Computed values

* PbSnAs2 (P3m1): r2SCAN average volume per atom 30.1 A^3/atom
* Mn<sub>2</sub>N<sub>4</sub>Zr (Fd-3m, #227): r2SCAN E<sub>form</sub> -0.80 eV atom⁻¹
* Ba1 Ca1 O5 Sc2 (P4/mmm, #123): PBE crystallographic density D<sub>x</sub> 4.46 g/cm3, energy above the convex hull of competing phases 53 meV per atom, E<sub>coh</sub> per atom 6.24 eV atom⁻¹
* Mn2Ni4AlGe (R-3m): r2SCAN E<sub>form</sub> -0.40 eV atom⁻¹
* BCNi<sub>2</sub>O<sub>6</sub> (P2/c, #13): r2SCAN largest atomic magnetic moment 1.53 Bohr magnetons, J<sub>s</sub> 0.41 T, magnitude of the spin polarization at the Fermi level 100 %, E(lowest non-FM order) − E(FM) 9.1 meV per magnetic atom
* B<sub>6</sub>Sn (Pm-3m, #221), nonmagnetic calculation: PBE average volume per atom 10.6 A^3/atom
* CaF<sub>7</sub>Nb (Pmmn, #59): HSE06 theoretical band gap E<sub>g</sub> 6.84 eV
* CaO<sub>4</sub>Ti<sub>2</sub> (Cmcm, #63): r2SCAN+U maximum spin polarization of the current over all directions 0.0 %, largest altermagnetic splitting between spin-up and spin-down bands 0.00 eV, average altermagnetic spin splitting 0.000 eV, E(lowest non-altermagnetic order) − E(lowest altermagnetic order) -93.7 meV per magnetic atom
* BaSiSr (Pnma, #62): r2SCAN E<sub>form</sub> -0.47 eV atom⁻¹
* Ba<sub>2</sub>BrInS<sub>3</sub> (Amm2, #38): r2SCAN+rVV10 E<sub>form</sub> -1.89 eV atom⁻¹
* Sr2CoMnO6 (I4/mmm): r2SCAN E<sub>form</sub> -2.25 eV atom⁻¹
* HgPdS<sub>2</sub> (Pnnm, #58): r2SCAN+rVV10 E<sub>form</sub> -0.31 eV atom⁻¹